First-principles data

Formula, Symmetry, System, Functional, Remark, Result
tetragonal TaIr4Al5, P4/mmm, "niobium incorporated on the tantalum sublattice, 1/4 substitution", DFT-r2SCAN, -, lattice constant a 2.956 Å; unit-cell parameter c 16.06 Å; mean dopant–neighbour distance over the 12 closest atoms 2.883 Å; relative change in mean atomic volume 0.044 %
monoclinic Pb8S5SeTe2, P2/m, "neutral sulfur vacancy (site 3 of 3), vs. pure elements, 32 atoms/cell", DFT-PBEsol, -, E_form 2.2 eV
hexagonal ScAgGe, P-62m, -, DFT-r2SCAN, -, density of electronic states g(E) within roughly 0.4 eV on either side of the Fermi level 0.205 states/eV per atom
hexagonal Hf3Zr7Ga3Sb3, P-62m, "neutral zirconium-on-hafnium antisite defect, vs. pure elements, 32 atoms/cell", MACE-MPA-0 (machine-learned potential), -, E_form -0.3 eV
hexagonal PtPd3, P-6m2, "gold incorporated on the platinum sublattice, dopant: Au, 25%", DFT-r2SCAN, -, lattice constant a 2.767 Å; unit-cell parameter c 9.144 Å; mean dopant–neighbour distance over the 12 closest atoms 2.791 Å; relative change in mean atomic volume 0.940 %
rhombohedral Y2PTe, R3m, -, MACE-MPA-0 (machine-learned potential), -, isotropic shear modulus μ (Hill approximation) 46.88 GPa; E_Hill 115.6 GPa; C11 130.7 GPa; C12 40.43 GPa; C13 43.68 GPa; C33 131.9 GPa
monoclinic Ga3AlN2As2, Cm, -, DFT-r2SCAN, -, E_form -0.3 eV per atom
monoclinic TiCoSi, P2_1/m, -, DFT-PBEsol, -, Debye temperature from elastic constants 514.5 K
cubic MgLa2Al, Fm-3m, -, SevenNet-l3i5 (machine-learned potential), -, mean atomic volume 29 A^3/atom
12H polytype of cadmium iodide, P-3m1, "two-dimensional (2D) nanosheet, 1-layer", vdW-DF-cx, -, CBM depth below vacuum 4.0 eV
(100) tetragonal Ba4Sr4Ca5 surface, I4/m, 22.2 Å thin film, DFT-HSE06, doubtful: it includes the strain energy of another functional's geometry, specific surface energy 0.3 J m⁻²
Cu8P, I4/mmm, "(100) surface, 7.6 Å film", DFT-r2SCAN, -, density of electronic states g(E) within roughly 0.2 eV on either side of the Fermi level 0.231 states/eV per atom
ZrVMoGa4, I-4m2, -, PET-OMat-S (machine-learned potential), -, transverse sound velocity v_t of the polycrystalline aggregate 3.375 km s⁻¹; Debye temperature from elastic constants 441.8 K
tetragonal FePtCu2, P4mm, "neutral copper vacancy (next to 8 Cu and 4 Pt), 32-atom supercell", DFT-PBEsol, -, density of electronic states g(E) within roughly 0.4 eV on either side of the Fermi level 0.688 states/eV per atom; spin polarization P close to the Fermi level -38.37 %; total magnetization of the cell 23.69 μ_B; largest local magnetic moment (spin contribution) 2.798 μ_B
alpha-zinc orthovanadate, -, "bismuth incorporated on the vanadium sublattice, 1/4 substitution", vdW-DF-cx, doubtful: it includes the strain energy of another functional's geometry, ΔE_sub 7.4 eV
(110) cubic V2MoCr surface, Fm-3m, 10.5 Å thin film, r²SCAN+rVV10, -, vacuum work function 4.8 eV
monoclinic InAl5PAs5, Cm, -, WC, -, calculated energy gap 1.4 eV
tetragonal Cs2RuCl4Br2, I4/mmm, -, DFT-PBEsol, -, total magnetic moment per atom 0.2 Bohr magnetons per atom
trigonal Pr2O2S (praseodymium oxysulfide), P-3m1, -, DFT-PBEsol, -, mean atomic volume 17 A^3/atom
rhombohedral CdZn5Te6, R3, "neutral tellurium vacancy (site 1 of 4), vs. pure elements, 24 atoms/cell", r²SCAN+SOC, doubtful: it includes the strain energy of another functional's geometry, E_form 3.0 eV
monoclinic Zn3Hg3Se4Te2, Cm, -, MACE-MPA-0 (machine-learned potential), -, E_form -0.4 eV per atom
monoclinic CoPt4Ni3Si4, Pm, "neutral silicon vacancy (next to 2 Co, 4 Ni and 3 Pt), vs. pure elements, 24 atoms/cell", r²SCAN+SOC, doubtful: it includes the strain energy of another functional's geometry, E_form 2.8 eV
Y4Ni2Si3Ge, Cm, -, PET-OMat-S (machine-learned potential), -, transverse sound velocity v_t of the polycrystalline aggregate 3.277 km s⁻¹; Debye temperature from elastic constants 403.9 K
α-rubidium telluride, Pnma, -, WC, doubtful: it includes the strain energy of another functional's geometry, E_form -1.1 eV per atom